Simulation summary

When the gas-phase addition reaction of MoO2F2 with N2H4 giving MoO(NH2NH)(OH)F2 is calculated with ωB97X-D3(BJ), the net charge on the Mo atom in reactant 1 by Hirshfeld partitioning is 1.10 e, the second reactant's reacting H–N bond length is 1.02 Å and the Mayer bond order in reactant 2 of the H–N bond involved in the reaction is 0.99.

We ran transition-state theory on rev-vdW-DF2//r2SCAN+rVV10 on the reaction N-H* + MoF6 → N-MoF5* + HF on AlN(0001), with NH2 on three in four of the top Al atoms and NH3 on the rest (1.00 nm² cell, gas at 10 Pa) (remark: not checked against measurements; other bonds change too; the polar slab has an unscreened field) and found that its Arrhenius desorption energy E_des of the gaseous product, T = 250 °C is 0.48 eV and its log10 k_des (k_des in s⁻¹) for the gaseous product at 250 °C is 10.4.

We ran LAK on Mg3Ni2Ga (space group Fd-3m) (r2SCAN structure) and found that its product of bulk resistivity and electron mean free path, ρ₀λ, for constant mean free path is 14.8 ×10⁻¹⁶ Ω m².

When SiF4 adsorbate on a bare m-HfO2(-111) slab (coverage 0.76 per nm², intact) is calculated with RPBE-D3//r2SCAN+rVV10 (remark: not checked against measurements; at best metastable, as a reacted form is lower in r2SCAN+rVV10), the ΔE_ads (negative means binding) is -1.24 eV.

We ran ωB97M-V//ωB97X-D3(BJ) on gaseous Co(OMe) (name: methoxocobalt) and found that its weight of Co-centered 4s orbitals in the relaxed anion's excess-electron orbital is 70 %, its weight of O-centered 2p orbitals in the relaxed anion's excess-electron orbital is 7 %, its contribution from outside the free atoms' occupied shells to the extra electron's orbital in the optimised anion is 18 % and its root-mean-square (RMS) radius of the orbital occupied by the extra electron in the geometry-optimized anion is 2.1 Å.

We ran r2SCAN+rVV10 on polar orthorhombic (Pca21) Hf0.5Zr0.5O2 with Al on 6.25% of the cation sites and compensating vacancies on 1.56% of the O sites (clamped to the polar phase's (111) plane at 0% biaxial strain, in its own lowest orientation, one quasi-random Hf15Zr15Al2O63 cell) and found that its V/N_cation is 33.21 Å^3 and its average biaxial film stress σf (compressive negative) is -0.1 GPa.

When the reaction H* + H* → H2(g) (recombinative desorption) at neighbouring atoms of two dimers in one row (Si-H and Si-H) on otherwise clean Si0.5Ge0.5(001)(2×1) (2.46 nm² cell) is calculated with r2SCAN+rVV10 (remark: one random arrangement of the alloy), the zero-point correction to the activation barrier is -0.10 eV and the ZPE contribution to the reaction energy, taken to the separated products is -0.16 eV.

When the etch step (*N)3SiF + HCl(g) → (*N)2SiClF + *NH (HCl breaking the Si-N back bond) on amorphous Si3N4 surface with 4.3 F/nm² and 4.3 NH/nm² (at the Si that starts bonded to F at 1.58, N at 1.73, N at 1.77 and N at 1.80 Å, whose 1.77 Å bond breaks, 1.16 nm² cell) is calculated with HSE06-D3(BJ)//r2SCAN+rVV10 (remark: one patch of a glass that a learned potential made; one site of one small amorphous model; the saddle covers only a later part of the step; the surface is metastable, as it has a lower form), the calculated thin-slab energy gap at the reaction saddle point, taking surface states into account is 4.64 eV.

We ran r2SCAN+rVV10 on the reaction O-AlBr2* + H → O-AlBr* + HBr (ligand's removal by a hydrogen atom; following O-H* + AlBr3 → O-AlBr2* + HBr; the grafted Al is bonded to one O and one OH of the surface) on (101) face of α-cristobalite (SiO2) bearing 4.9 single silanols (≡Si–OH) per square nanometre (1.63 nm² cell) (remark: not checked against measurements) and found that its reaction energy from separated reactants to separated products is 0.89 eV, its ΔE_rxn from separated reactants to products still adsorbed on the surface is 0.56 eV and its ΔE_des (gaseous product) is 0.33 eV.

When HCOO(ads) on Ru(0001) precovered with cyclopentadienyl (Cp) groups at 1.9 per nm² (1.59 nm² cell) is calculated with r2SCAN+rVV10//rev-vdW-DF2 (remark: the same calculation in rev-vdW-DF2 missed its lab check on clean surfaces), the formation energy taking H2O(g), CH4(g) and H2(g) as reference states is 0.46 eV.

When an isolated Cu adatom on Cu(100) with 0.25 ML of Mo substituted into the surface layer is calculated with GGA-PBEsol (remark: not checked against measurements; the added element's arrangement is assumed), the Ed (hopping, easiest direction) is 0.559 eV and the activation energy for adatom exchange with a surface atom is 0.833 eV.

When the gas-phase dissociation ZrCl4(PMe3) → ZrCl4 + PMe3 is calculated with PBE0-D3(BJ)//ωB97X-D3(BJ) (remark: not checked against measurements), the BDE(0 K) is 1.11 eV.

We ran HSE06 on r2SCAN geometries on 3C-SiC (F-43m) with In on 6.25% of the C sites (3.0×10²¹ cm⁻³) (periodic array of neutral dopants, at the undoped r2SCAN lattice, no spin-orbit coupling) (remark: not checked against measurements) and found that its calculated forbidden energy gap of the dopant-free host is 2.223 eV.

When the gas-phase dissociative ionization e⁻ + Si(OMe)3(OiPr) → Si(OMe)3 + OiPr⁺ (rearranged) + 2 e⁻ is calculated with B2GP-PLYP-D3(BJ)//ωB97X-D3(BJ) (remark: not checked against measurements), the thermodynamic threshold (T = 0 K) is 11.01 eV.

When the gas-phase reaction HfCpCl3 + cyclo[CH2SiH2CH2SiH2] → Hf(CH2SiH2CH2SiH2Cl)CpCl2 (second reactant: a molecular model of a carbosilane ring of two Si; surface modeled: a low-k organosilicate) is calculated with PBE0-D3(BJ)//ωB97X-D3(BJ) (remark: not checked against measurements; another of the model's groups binds in the highest saddle, which may lie too low), the enthalpy of activation at 298 K (singlet pathway, from separated reactants) is 111.6 kJ mol⁻¹.

When an H atom (of a hydroxyl; nearest O at 0.996 and 1.70 Å; its O has Ga at 1.91 Å (which has 4 O), Zn at 2.01 Å (4 O), In at 2.41 Å (6 O)) at interstitial H (charge +1; as a hydroxyl; nearest metals Zn at 2.4 Å, Ga at 2.5 Å, Ga at 2.5 Å, In at 2.6 Å and In at 3.0 Å) in amorphous InGaZnO4 with a low mass density of 5.53 g cm⁻³ is calculated with r²SCAN (remark: such values missed their lab check, which had only other elements; a learned potential made the glass), the C_Q (e²qQ/h) of ²H is 0.199 MHz and the electric field gradient asymmetry parameter is 0.13.

When aqueous-phase Si–N bond cleavage by H2O in the silicon nitride model cluster Si(NH2)2F-N(SiH3)2 (3 further explicit waters, in pure water, an alternative to the lowest path found, associative path) is calculated with PBE0-D3(BJ)/SMD//B3LYP-D4 (remark: this method missed its lab check; ωB97M-V's Si-N barriers are far below those from measured etch rates), the ΔG‡(25 °C, largest rise from reactants or any earlier minimum) is 68.8 kJ mol⁻¹.

We ran rev-vdW-DF2//r2SCAN+rVV10 on MoCl5 adsorbed on a full inhibitor layer of HCOOH (bound by HCOOH → CHO2* + ½ H2; 7.2 per nm²) on bare Mo(110) (1.54 nm² cell) (remark: not checked against measurements; the adsorbed precursor is ionized, so this holds only at about one per cell) and found that its molecular adsorption energy (negative if bound) is -1.40 eV.

We ran PBE0-D3(BJ)/SMD//B3LYP-D4 on the aqueous reaction between the HF2⁻ anion and SiH3-Br that breaks the Si–Br bond (3 further explicit waters, etchant at 1 mol/L, an alternative to the lowest path found, associative path) (remark: this method missed its lab check; rough, as a constrained structure stands in for a saddle) and found that its ΔG‡(25 °C, largest rise from reactants or any earlier minimum) is 35.4 kJ mol⁻¹.

When a surface W atom (bonded to 10 W, and to 3 C of the adsorbate; 0.1 Å above the adsorbate-free surface's top heavy atom) beside reacted PhSH (split into C6H5S (on W) and H (on W)) on bare W(110) (coverage 0.88 per nm²) is calculated with r2SCAN+rVV10 (remark: other products may be lower), the lower end of the W–W bond-length range is 2.71 Å, the length of the longest tungsten–tungsten bond is 3.21 Å, the shortest W(surface)–C(adsorbate) bond length is 2.20 Å and the d_max(W–C) to the adsorbate is 2.58 Å.

When gaseous MoCl3⁺ (triplet, cation of: molybdenum trichloride) is calculated with ωB97X-D3(BJ), the shortest Mo–Cl bond length (central atom to ligand) is 2.150 Å, the maximum Mo–Cl distance (central atom to ligand) is 2.168 Å, the minimum bond angle θ(Cl–Mo–Cl) is 115 ° and the largest ∠Cl–Mo–Cl is 130 °.

We ran scalar-relativistic LDA on an isolated neutral Na–Cs atom pair (lowest electronic state found, head-on collision, by centre-of-mass energy) (remark: not checked against measurements) and found that its r_min at 1000 eV is 0.524 Å.

We ran r2SCAN-D4//ωB97X-D3(BJ) on fragmentation of a free Pb(OH) molecule into Pb⁺ + OH⁻ by inelastic electron scattering (remark: not checked against measurements) and found that its thermodynamic threshold (T = 0 K) is 8.33 eV.

When magnesium incorporated on the aluminum sublattice in aluminium antimonide (AlSb) (space group F-43m) (charge -1, no free-carrier scattering, 1e20 defects/cm³) is calculated with HSE06 (partly with r2SCAN force constants) + T-matrix and Boltzmann transport (remark: the same calculation in r2SCAN missed its lab check on dopants that give free carriers), the lattice thermal conductivity at 300 K with defect scattering from the mass difference only is 68.0 W/mK.